Computed values

r2SCAN on HSE06 geometries predicts that a pair made of a substitutional S impurity and a C vacancy (SC–VC) in cubic diamond (carbon) (charge -1, spin 1/2, about D3d symmetry, nucleus: C with 4 C at 1.54 to 1.55 Å, 5.67 Å from the atom with the most spin, mean of 6 alike) (remark: in a test radical the isotropic part was over 25% off the all-electron value) has an isotropic ¹³C hyperfine coupling a of 6.34 MHz and an axial ¹³C hyperfine coupling b (A∥ = a + 2b) of 0.55 MHz. HSE06 predicts that a pair made of a N-on-C substitution and a Si-site vacancy (NC–VSi) in beta-silicon carbide (3C polytype, charge -1, spin 1, about C3v symmetry, nucleus: C with 4 Si at 1.87 to 1.91 Å, 2.97 Å from the atom with the most spin, mean of 3 alike) has an isotropic ¹³C hyperfine coupling a of 5.44 MHz, an axial ¹³C hyperfine coupling b (A∥ = a + 2b) of 1.37 MHz, a net spin on the atom (in its Voronoi cell) of 0.024 electrons, a net s spin on the atom (in its PAW sphere) of 0.002 electrons and a net p spin on the atom (in its PAW sphere) of 0.013 electrons. PBEsol on HSE06 geometries predicts that a pair made of a Ba-on-Hf substitution and a C-on-O substitution (BaHf–CO) in monoclinic hafnia (charge +1, spin 1/2, on the O site with 3 Hf at a mean 2.08 Å, about C1 symmetry, nucleus: C with 2 O at 1.40 to 1.42 Å and 2 Hf at 2.37 to 2.46 Å, part of the defect and with the most spin) (remark: this charge is never the stable one) has an isotropic ¹³C hyperfine coupling a of 71.6 MHz, an axial ¹³C hyperfine coupling b (A∥ = a + 2b) of 59.5 MHz and a net spin on the atom (in its Voronoi cell) of 0.556 electrons. DD-PBE0 on HSE06 geometries predicts that C on B's site next to C on B's site in h-BN in P63/mmc (at the measured lattice, charge +1, spin 1/2, about C2v symmetry, nucleus: C with 3 N at 1.39 Å, part of the defect and with the most spin, mean of 2 alike) has an isotropic ¹³C hyperfine coupling a of 49.8 MHz, an axial ¹³C hyperfine coupling b (A∥ = a + 2b) of 40.5 MHz and a net spin on the atom (in its Voronoi cell) of 0.328 electrons.